Calculated properties

| Crystal | Symmetry | System | Theory | Remark | Result |
|---|---|---|---|---|---|
| rhombohedral ZnCrF6 | R-3, rhombohedral | +2.4% uniaxial strain along [0001] | GGA-PBEsol | without LO-TO splitting | highest phonon wavenumber at q = 0 (without LO–TO splitting) 622 1/cm |
| ZrTaRu2 | Fm-3m | - | GGA-PBEsol | doubtful: two programs disagree under PBEsol | electron-phonon coupling constant λ 0.762 |
| hexagonal Co4PtNi | P6/mmm, hexagonal | - | PET-OMat-S (machine-learned potential) | - | compression modulus 192 GPa |
| monoclinic BaSrCu4O6 | C2/m, monoclinic | - | optB86b-vdW | doubtful: it includes the strain energy of another functional's geometry | mixing energy relative to SrCu2O3 and BaCu2O3 in the Cmmm structure 8.986 meV/atom |
| monoclinic Zr4CO3 | P2/m, monoclinic | - | HSE | - | formation energy from the elements -2.18 eV atom⁻¹ |
| orthorhombic CsRbNiO2 | Cmcm, orthorhombic | - | r2SCAN+rVV10 | - | formation energy from the elements -1.33 eV atom⁻¹ |
| rhombohedral Sc2ZnSnO6 | R3, rhombohedral | -2% uniaxial strain along [0001] | rigid-ion Morse (force field) | - | volume 11.4 Å³/atom |
| rhombohedral HfZrGe2 | R-3m, rhombohedral | on the lattice of HfTiGe2 | WC | - | density of states N(E) averaged over approximately EF ± 0.2 eV 0.234 states/eV per atom; Fermi-surface average of vF 4.836 10⁵ m/s |
| monoclinic HfV4 | C2/m, monoclinic | on the lattice of HfNb4 | HSE | without LO-TO splitting | highest phonon wavenumber at q = 0 (without LO–TO splitting) 209 1/cm |
| rhombohedral MgZn4Se5 | R3m, rhombohedral | - | GW (G0W0 from r2SCAN) | - | theoretical VBM–CBM gap 2.73 eV |
| rhombohedral Hf2Mn3Fe | R-3m, rhombohedral | +2% uniaxial strain along [0001] | SevenNet-l3i5 (machine-learned potential) | - | volume 14.4 Å³/atom |
| hexagonal AlC2 | P6/mmm, hexagonal | on the lattice of AlB2 | r²SCAN | - | minimum optical phonon frequency ω_min at the Γ point (imaginary modes negative) -1140 1/cm |